Calculated properties

[DD-PBE0 on HSE06 geometries] ordered Hf0.5Zr0.5O2 (No. 7), Al-on-Zr substitution complexed with a W-on-Hf substitution, polar orthorhombic phase, Hf and Zr in alternate (001) planes, charge -2, spin 3/2, about C1 symmetry, nucleus: Hf with 7 O at 2.05 to 2.23 Å, 3.44 Å from the atom with the most spin: spin density integrated over the atom's Voronoi cell = 0.008 electrons
[harmonic transition-state theory on r2SCAN+rVV10//rev-vdW-DF2] decomposition of surface-bound Rh(cyclo-C(CH2)CHCHCHCH) to adsorbed Rh and adsorbed cyclo-C(CH2)CHCHCHCH on rhodium (100) (remark: the same calculation in rev-vdW-DF2 missed its lab check on barriers): log10 kb (s⁻¹ per site, unit coverages) at 300 °C = 6.6
[LDA] 1L-NbOBr2 in the NbOI2-type phase, at +2% strain along the metal-oxygen chain axis with the other axis held, in a form with no polar shift, on the polar form's lattice (remark: not checked against measurements): energy difference ΔE (this structure minus the polar one) = 43.54 meV per 8-atom cell
[r2SCAN on HSE06 geometries] monoclinic ZrO2 (P21/c), Ru on Zr's site, charge +2, spin 1, about C1 symmetry, nucleus: O with 1 Ru at 1.84 Å and 2 Zr at 2.29 to 2.30 Å, 1.84 Å from the atom with the most spin (remark: the ground state is unsure): electric quadrupole interaction constant eQV_zz/h of O-17 = -5.28 MHz, spin density integrated over the atom's Voronoi cell = 0.178 electrons
[PBEsol] bare InAs(110) surface, band of the Hf-Cl stretch of Cl bonded to Hf (the lower in wavenumber of 2 such; one mode per cell) at the reacting site after the step HfCl4 → HfCl3* + Cl*, cell area 1.6 nm² (remark: the product may have lower forms): harmonic vibrational frequency = 352 cm⁻¹
[HSE06 on r2SCAN+rVV10 geometries] polar orthorhombic (Pca21) HfO2 with In on 6.25% of the cation sites and compensating vacancies on 1.56% of the O sites, (001) film at -2% biaxial strain, one quasi-random Hf30In2O63 cell, uniform polarization reversal with the polar and spacer layers swapping roles (remark: not checked against measurements): ferroelectric switching barrier = 64.6 meV per formula unit
[r2SCAN ΔSCF on r2SCAN+rVV10 geometries] surface-hydroxylated m-HfO2(-111) (2.3 OH_t and 2.3 OH_br per nm²), N atom (in C4H12N2Zr; bonded to 2 C and Zr, and to Hf of the surface) of the adsorbed product of the step O-H* + O-Zr(NMe2)3* → (O)2Zr(NMe2)2* + HNMe2 (earlier: Zr(NMe2)4 binds at O-H and loses NMe2 as HNMe2), adsorbate coverage of 0.76 per nm² (remark: its lab check passed, but had no case like this; the product may have lower forms): N 1s binding energy (referenced to the vacuum level of the adsorbate-free surface, calibrated to one measured line) = 402.98 eV
[r2SCAN on r2SCAN+rVV10 geometries] bare β-Si3N4(0001), surface Si atom (bonded to 3 N, and to Cl of the adsorbate; 0.2 Å below the adsorbate-free surface's top heavy atom; one of 2 alike) beside reacted Cl2 (split into 2 × Cl (on Si)), coverage 0.67 per nm² (remark: the surface is metastable, as it has a lower form; other products may be lower): initial-state Si 2p3/2 CLS range over like atoms (max − min) = 0.07 eV
[r2SCAN] amorphous phase of In-Ga-Zn-O with 3:2:1 cation stoichiometry, Zn atom (bonded to 4 O; 2.98 Å from the defect) at interstitial H (charge +1; as a hydroxyl; nearest metals Ga at 2.5 Å, In at 2.6 Å, In at 2.7 Å, In at 2.8 Å and In at 2.8 Å) (remark: not checked against measurements; a learned potential made the glass; without the cell's charged background, about 0.2 eV higher per unit of positive charge; with the core hole its sign may differ): Zn 1s binding energy shift in the initial-state approximation, relative to the Zn mean in the pristine film = -0.06 eV, Zn 1s binding energy shift without final-state effects, relative to the same atom in the absence of the defect = -0.06 eV
[LDA] charge-compensated Y/Ce co-doped polar orthorhombic HfO2 (Pca2_1) with Y on 6.25% and Ce on 3.12% of cation sites and vacancies on 1.56% of O sites, unstressed, one Hf29Y2CeO63 special quasi-random structure, single-domain, long axis labelled 1, positive 3 along the polarization relative to the fluorite parent phase (remark: not checked against measurements): piezoelectric strain constant d33 = -2.6 pm/V, piezoelectric strain constant d31 = -0.4 pm/V, piezoelectric strain constant d32 = -2.3 pm/V, piezoelectric strain constant d15 = -0.7 pm/V, piezoelectric strain constant d24 = 8.0 pm/V, piezoelectric strain coefficient d33,f of a laterally clamped film, along c = -3.57 pm/V
[r2SCAN with semicore states] amorphous oxide of In and Ga in the atomic ratio 1:2, O atom (bonded to 2 In and 1 Ga at 1.81 to 2.20 Å), non-defective cell, melt-quench realization 6 (remark: such values missed their lab check; a learned potential made the glass): ¹⁷O NMR quadrupolar coupling parameter C_Q = 5.56 MHz
[transition-state theory on HSE06//r2SCAN+rVV10 with r2SCAN+rVV10's prefactor] one adsorbed Hf atom on the bare (10-10) surface of AlN (remark: the same calculation in r2SCAN+rVV10 missed its lab check on barriers; the adatom is metastable, as it's lower once it enters or rearranges the surface): jump rate per path in the next-easiest direction after the easiest at 25 °C = 8e-41 s⁻¹, jump rate per path in the next-easiest direction after the easiest at 100 °C = 4.2e-30 s⁻¹, jump rate per path in the next-easiest direction after the easiest at 250 °C = 7e-18 s⁻¹, jump rate per path in the next-easiest direction after the easiest at 400 °C = 4.2e-11 s⁻¹
[ωB97M-V/SMD//B3LYP-D4] the first transition state in the aqueous cleavage of the Si-O bond of SiF3-OSiH3 (a cluster model of SiO2) by acid hydrolysis with H3O⁺, 1 further explicit water, etchant at 1 mol/L, associative path; at this point: Si-O forms: WBI(Si–O_leaving) = 0.71, IAO-derived charge of the silicon center = 2.08 e, IAO charge on the leaving O = -0.99 e, Wiberg bond order of the Si–O bond being formed = 0.24
[rev-vdW-DF2] Ti5Si3(0001) slab with Si/Ti termination and a NH2 adsorbate layer, surface cell area 1.44 nm² (remark: not checked against measurements): mean formation energy per adsorbate at 11.1 per nm², against NH3(g) and H2(g) = -0.48 eV
[LAK on r2SCAN geometries] amorphous phase of In-Ga-Zn-O with 1:3:6 cation stoichiometry, O atom (bonded to 1 Ga and 2 Zn; 2.94 Å from the defect) at interstitial H (charge -1; as a hydroxyl; nearest metals Zn at 2.4 Å, Ga at 2.4 Å, Zn at 2.5 Å, Zn at 2.6 Å and Ga at 2.6 Å) (remark: such values missed their lab check; a learned potential made the glass; metals trap two of the electrons, and in HSE06 such forms are almost never as stable as charge +1; includes a lasting rearrangement of the glass): ¹⁷O NMR quadrupolar coupling parameter C_Q = 4.29 MHz
[RPBE//r2SCAN+rVV10] α-cristobalite SiO2(101) slab with 4.9 single Si–OH groups per square nanometer of surface, reaction O-H* + [Cu(iPr-amd)]2 → O-Cu2(iPr-amd)* + HiPr-amd (first ligand exchange; iPr-amd = N,N'-diisopropylacetamidinato), 1.63 nm² supercell (remark: not checked against measurements): adsorption energy prior to reaction (negative values indicate binding) = 0.46 eV, E(separated products) − E(separated reactants) = 0.58 eV, net energy change from isolated reactants to isolated products at the most favorable site examined = 0.67 eV, pre-desorption reaction energy E_rxn (vs. separated reactants) = 1.08 eV, desorption energy E_des of the gaseous product = -0.50 eV
[rev-vdW-DF2] amorphous InGaZnO4 with 6.9 OH per nm², band of the umbrella of CH3 bonded to N (mixed with the antisymmetric deformation of CH3 bonded to Si; 2 modes per cell) at the reacting site before the step O-H* + O-SiMe2(NMe2)* → (O)2SiMe2* + HNMe2 (earlier: SiMe2(NMe2)2 binds at O-H and loses NMe2 as HNMe2), 1.2 nm² cell (remark: such values missed their lab check in r2SCAN+rVV10; one small patch, and a learned potential made the glass): harmonic vibrational frequency (intensity-weighted average) = 1398 cm⁻¹
[r2SCAN+rVV10] Ge(111), with one H on each top Ge atom, after adsorbing 2.4 O per nm², 1.25 nm² cell (remark: this method missed its lab check on level shifts): valence band edge of the top half of the slab, referenced to the vacuum level = -4.70 eV, lowest unoccupied eigenvalue of the upper half of the slab, aligned to the vacuum level = -3.94 eV
[r2SCAN+rVV10 + harmonic transition-state theory on rescaled r2SCAN geometries and vibrations] HfB2 (No. 191), H_i migration, over-barrier hopping only, along the fastest axis, (001) in-plane (remark: not checked against measurements): base-10 logarithm of the diffusivity D (m²/s) at 100 °C = -14.6, base-10 logarithm of the diffusivity D (m²/s) at 400 °C = -11.1, base-10 logarithm of the diffusivity D (m²/s) at 800 °C = -9.5, effective activation energy of diffusivity, −kB d(ln D)/d(1/T), at 400 °C = 0.57 eV, log₁₀ of the diffusivity prefactor in m²/s at 400 °C = -6.8
[transition-state theory on RPBE with r2SCAN+rVV10's prefactor] lone Mn adatom on stepped Os(0001) at the B step (triangular microfacet) (remark: the same calculation in r2SCAN+rVV10 missed its lab check on barriers): hop frequency per pathway along the bottom of the step at 25 °C = 1.6e+07 s⁻¹, hop frequency per pathway along the bottom of the step at 100 °C = 1.6e+08 s⁻¹, hop frequency per pathway along the bottom of the step at 250 °C = 2.1e+09 s⁻¹, hop frequency per pathway along the bottom of the step at 400 °C = 9e+09 s⁻¹
[HSE06] MgO (Fm-3m), Li on Mg's site next to Na on Mg's site, charge 0, spin 1, about C2v symmetry, nucleus: O with 4 Mg at 2.03 to 2.15 Å and 1 Na at 2.27 Å, with the most spin, mean of 2 alike (remark: HSE06, which gave the structure, may spread the hole too far): isotropic ¹⁷O hyperfine constant A_iso = -17.0 MHz, A_dip(¹⁷O) (A∥ = A_iso + 2A_dip) = -54.4 MHz, electric quadrupole interaction constant eQV_zz/h of O-17 = -14.3 MHz, asymmetry parameter η = 0.07, spin density integrated over the atom's Voronoi cell = 0.719 electrons, atomic s spin population ρs (PAW sphere) = 0.010 electrons
[a mean-field microkinetic model on optB88-vdW//rev-vdW-DF2 (worse than guessing on published processes)] thermally driven ALD of ruthenium on ruthenium (10-11) with Ru(C5H7O2)3, O3 and H2 dosed in that order, doses: 10 Pa for 2 s then 100 Pa for 10 s then 100 Pa for 10 s, with 5 s purges, acac: acetylacetonate (remark: this model missed its lab check; the precursor already loosens a ligand as it lands; the model has no sink for the precursor's carbon, so any that stays limits growth; saturation is unsure, as dense layers rebuild the surface; self-limited growth): net growth per cycle (GPC) of Ru at 200 °C = 1.1 atoms/nm², net growth per cycle (GPC) of Ru at 300 °C = 1.6 atoms/nm², net growth per cycle (GPC) of Ru at 400 °C = 1.8 atoms/nm²
[HSE06] ordered AlSb0.125As0.875 (No. 216), Li-on-Al substitution, ordered alloy, 16e Wyckoff site, 4-fold As coordination, average bond length 2.48 Å: nearest-neighbour Li–As distance, charge state -1 = 2.48 angstrom, off-centre displacement of the Li atom at charge -1 = 0.05 angstrom, nearest-neighbour Li–As distance, charge state -2 = 2.48 angstrom, off-centre displacement of the Li atom at charge -2 = 0.04 angstrom
[optB86b-vdW] a bilayer of GaSe-type GaInTe2 (Te-Ga-In-Te from the bottom) midway between AbbA BccB and AbbA CaaC stacking, sites lettered from the bottom, anions in capitals (remark: not checked against measurements; sensitive to the choice of valence shells): relative energy with respect to AbbA BccB stacking = 25.46 meV per unit cell, interlayer spacing d (between the facing atomic planes) = 3.469 angstrom